LC-ωPBE-D3(BJ)/SMD//B3LYP-D4 gives the solution-phase reaction CH3C(O)OOH + GeH2(OH)(SiH3) → CH3COOH + GeH(OH)2(SiH3) (solvent: water) (undissociated molecules at 1 mol/L in pure water, no explicit solvent) (remark: checked against only a few measurements) a Gibbs energy of reaction at 25 °C of -380.1 kJ/mol.